DFT results

ZnSe2O5 (Pbcn), lithium at an interstitial site, at the chemical potentials of the host's decomposition phases / r2SCAN with HSE06 band edges (remark: further charges may be stable) / E_form (EF at midgap): 1.47 eV
SrMg2N2 (P-3m1), lanthanum substitutional on strontium, growth conditions giving the lowest defect formation energy / r2SCAN with HSE06 band edges (remark: further charges may be stable) / E_form (EF at midgap): 0.08 eV
monoclinic WO3 (P2_1/c), oxygen vacancy defect, Wyckoff site 4e at 0.22, 0.04, 0.51, growth conditions giving the lowest defect formation energy / r2SCAN with HSE06 band edges (remark: further charges may be stable) / E_form (EF at midgap): -1.22 eV
bixbyite Sc2O3, lithium at an interstitial site, growth conditions giving the lowest defect formation energy / r2SCAN with HSE06 band edges (remark: further charges may be stable) / E_form (EF at midgap): -0.55 eV
high-temperature BaGeO3, oxygen vacancy defect, 4a position (0.24, 0.1, 0.59), optimal growth conditions for forming this defect / r2SCAN with HSE06 band edges (remark: further charges may be stable) / E_form (EF at midgap): 0.57 eV
BaPr2Sc2O7 (P4_2/mnm), oxygen vacancy defect, 8j position, fractional coordinates 0.31, 0.31, 0.29, at the defect's most favourable allowed chemical potentials / r2SCAN with HSE06 band edges (remark: further charges may be stable) / E_form (EF at midgap): -1.36 eV
stannite Cu2CdSiTe4, lithium substitutional on cadmium, growth conditions giving the lowest defect formation energy / r2SCAN+rVV10 with HSE06 band edges / E_form (EF at midgap): -0.07 eV
LiCaYBr6 (P-31c), sodium substitutional on calcium, growth conditions giving the lowest defect formation energy / r2SCAN+rVV10 with HSE06 band edges (remark: further charges may be stable) / E_form (EF at midgap): -0.01 eV
ordered Ga0.25Al0.75N (Pm), silicon substitutional on gallium, growth conditions giving the lowest defect formation energy / r2SCAN with HSE06 band edges / E_form (EF at midgap): -0.28 eV
breyite (CaSiO3), calcium self-interstitial, growth conditions giving the lowest defect formation energy / r2SCAN with HSE06 band edges (remark: further charges may be stable) / E_form (EF at midgap): 1.96 eV
Sr2TaN3 (C2/c), vanadium substitutional on tantalum, growth conditions giving the lowest defect formation energy / r2SCAN with HSE06 band edges (remark: further charges may be stable) / E_form (EF at midgap): 0.24 eV
AgBSe2 (I-42d), silver vacancy defect, growth conditions giving the lowest defect formation energy / r2SCAN with HSE06 band edges / E_form (EF at midgap): -0.75 eV